Simulation summary

1. CaYRh₄ [F4̄3m, #216]: r²SCAN states at the Fermi level 0.66 per eV per atom
2. Rb₃Y₂PaS₆ [C2/m, #12]: r2SCAN+rVV10 states at the Fermi level 0.50 per eV per atom
3. ordered PdSn₀.₂₅Si₀.₇₅ [Pm, #6]: r²SCAN states at the Fermi level 0.26 per eV per atom
4. MgPd₅Ga [P4/mmm, #123]: r²SCAN states at the Fermi level 0.43 per eV per atom
5. Ho₂Ni₂Sn [P4/mbm, #127]: r²SCAN states at the Fermi level 0.54 per eV per atom
6. VRuRhGe [I4̄m2, #119]: r²SCAN states at the Fermi level 0.56 per eV per atom
7. ScHf3Al8 [R3m]: r²SCAN states at the Fermi level 0.37 per eV per atom
8. BaGaSi [P6̄m2, #187]: r²SCAN states at the Fermi level 0.40 per eV per atom
9. Nb₂Co₂Au [P4/mbm, #127]: r²SCAN states at the Fermi level 0.60 per eV per atom
10. La₂Cu₄Ga₃Sn [P4̄m2, #115]: r²SCAN states at the Fermi level 0.49 per eV per atom
11. ordered Sr₀.₅Ca₀.₅Zn [Pmc2₁, #26]: r²SCAN states at the Fermi level 0.71 per eV per atom
12. Sr₃In₂Al₂ [Immm, #71]: r²SCAN states at the Fermi level 0.61 per eV per atom
13. MgMn₆Sn₆ [P6/mmm, #191]: r²SCAN states at the Fermi level 0.41 per eV per atom
14. NpCr₂Si₂C [P4/mmm, #123]: r²SCAN states at the Fermi level 0.35 per eV per atom
15. YPd₂GeSi [I4mm, #107]: r²SCAN states at the Fermi level 0.44 per eV per atom
16. Ti₆VS₁₂ [C2/m, #12]: r²SCAN states at the Fermi level 0.29 per eV per atom
17. Mn₅FeCo₄ [P4/mmm, #123]: r²SCAN states at the Fermi level 0.65 per eV per atom
18. LuRu2Si2 [I4/mmm]: r²SCAN states at the Fermi level 0.43 per eV per atom
19. Fe₂Pd₅Pt₄ [P2/m, #10]: r²SCAN states at the Fermi level 0.88 per eV per atom
20. Ca₂ZrRuO₆ [P2₁/c, #14]: r²SCAN states at the Fermi level 0.10 per eV per atom
21. Sc6GaTe3S2 [C2/m]: r²SCAN states at the Fermi level 0.48 per eV per atom
22. La2CrC2 [C2/m]: r²SCAN states at the Fermi level 0.35 per eV per atom
23. CaAu₅ [F4̄3m, #216]: r²SCAN states at the Fermi level 0.25 per eV per atom
24. Zr₂PdIn [P4/mmm, #123]: r²SCAN states at the Fermi level 0.70 per eV per atom